DFT results

Compound & Space group & Case & Functional & Result \\
\hline
Sc$_{7}$La$_{9}$O$_{24}$ & P-1 & - & DFT (r2SCAN) & electronic contribution to the dielectric constant 4.60; lowest zone-centre optical mode frequency 46 cm^-1; highest zone-centre phonon wavenumber with the longitudinal-optical (LO) correction 664 cm^-1; average frequency of the IR-active modes 104 cm^-1 \\
Cd2InAsS2 & Cmc21 & - & r2SCAN+rVV10 & mass density 5.07 g cm⁻³; energy above the convex hull of competing phases 33 meV per atom; E$_{coh}$ per atom 3.03 eV/atom \\
Mo$_{2}$WSnO$_{8}$ & Cm & temperature: 300 & hybrid DFT (HSE06) & lattice thermal conductivity along the most conductive direction at 300 K from the Boltzmann transport equation with HSE06 27.33 W/(m·K); orientation-averaged phonon thermal conductivity at 300 K excluding phonon-isotope scattering (BTE with the HSE06 hybrid functional) 24.42 W/(m·K); 4ph share of the total scattering rate of heat-carrying phonons at 300 K (HSE06 phonon BTE) 1.5 %; phonon mean free path at which the normalized cumulative κ$_{L}$ reaches 0.5 (BTE with HSE06, T = 300 K) 119.2 nm; a-axis lattice thermal conductivity at 300 K (BTE, HSE06) 27.28 W/(m·K); b-axis lattice thermal conductivity at 300 K (HSE06, phonon BTE) 26.56 W/(m·K) \\
AlZn$_{3}$Pt$_{4}$ & I4/mmm & - & r2SCAN, from the Fermi surface & average plasma frequency 6.78 eV \\
Al$_{11}$KO$_{17}$ & P6$_{3}$/mmc & - & DFT (r2SCAN) & volume per atom 10.6 Å³ per atom \\
ZnTiN2 & Pna21 & - & r2SCAN+rVV10 & modulus of elasticity in shear 60 GPa; Young modulus 161 GPa \\
Be$_{3}$TeSe$_{2}$ & Cc & temperature: 300, grain: 20 & Boltzmann equation in r2SCAN+rVV10 & r2SCAN BTE lattice thermal conductivity at 300 K, averaged over x, y and z 41.88 W/(m·K); minimum principal component of κ$_{ph}$(300 K) from the BTE at the r²SCAN level 38.77 W/(m·K); ratio of maximum to minimum directional lattice thermal conductivity at 300 K from the Boltzmann transport equation with the r2SCAN functional 1.15; ⟨Γ/ω⟩ (phonon BTE, r2SCAN, 300 K) 0.24 %; wave-like tunneling fraction of the lattice thermal conductivity at 300 K from the Boltzmann transport equation with r2SCAN 0.35 %; average lattice thermal conductivity at 300 K for a grain size of 20 nm (r2SCAN+rVV10) 6.1 W/(m·K) \\
Ni$_{12}$O$_{13}$ & R-3 & (10-11) facet & DFT (r2SCAN) & vacuum work function 5.03 eV \\
Ag$_{9}$Ba & P-31m & - & DFT (r2SCAN) & modulus of elasticity in shear 10 GPa; Young modulus 29 GPa \\
Mo2SeS3 & P3m1 & - & full matrix elements in PBEsol, on HSE06's bands & hole mobility calculated with full matrix elements 330 cm2/V·s \\
DyCuAu & I4mm & - & DFT-PBEsol & resistivity of a square wire of width 8 nm at 300 K 28.3 μΩ-cm \\
Sn$_{2}$TiPb$_{4}$TeO$_{13}$ & P2$_{1}$ & temperature: 300 & DFT (r2SCAN) & c-axis κ$_{lat}$ at 300 K from first-principles Boltzmann transport (r²SCAN) 0.96 W/(m·K) \\
AcPaO4 & I41/amd & - & DFT (r2SCAN) & mass density 9.79 g cm⁻³; energy above the convex hull of competing phases 56 meV per atom; E$_{coh}$ per atom 7.43 eV/atom \\
Ga$_{2}$Cd$_{2}$TlKRb$_{2}$Cs$_{2}$Se$_{8}$ & P2$_{1}$ & - & DFT (r2SCAN) & modulus of elasticity in shear 9 GPa; Young modulus 23 GPa \\
Y$_{2}$Sr$_{9}$O$_{12}$ & P-3m1 & - & r2SCAN+rVV10 & magnetization M 0.00 Bohr magnetons per atom \\
TaMgN$_{2}$ & R-3m & - & DFT (r2SCAN) & volume per atom 10.4 Å³ per atom \\